At the r2SCAN meta-GGA level, BaPtAuSn2 [P4/nmm] shows an imaginary dielectric function ε_2 (interband only) at 3 eV of 6.5 and an imaginary dielectric function ε_2 (interband only) at 5 eV of 7.1.

At the r2SCAN+rVV10 level, Ba4SbBr3 [P2/c] shows a theoretical energy gap of 0.00 eV.

At the HSE06 hybrid DFT level, SrEuBr₄ [P2/m, #10] shows a theoretical energy gap of 3.44 eV.

At the r2SCAN meta-GGA level, SrPtZn2Sn [Imm2] shows a stiffness coefficient c44 of 25.7 GPa, a stiffness coefficient c55 of 35.5 GPa and a stiffness coefficient c66 of 17.1 GPa.

According to r2SCAN+rVV10, Se₂F [P1, #1] has a V/N of 22.1 A^3/atom.

According to r2SCAN+U+rVV10, YbCo(OH)₂Cl₂ [Pm, #6] has a magnetic moment of 0.38 μB/atom.

According to r2SCAN meta-GGA, La₂Ru₂Ga₂B [C2/m, #12] has a spectral reflectance R(λ) at 450 nm of 48 %, a spectral reflectance R(λ) at 550 nm of 47 %, a spectral reflectance R(λ) at 633 nm of 47 % and a spectral reflectance R(λ) at 650 nm of 47 %.

At the r2SCAN meta-GGA level, K3LaBi2O6 [P-3m1] shows a conduction-band effective mass of 0.99 mₑ.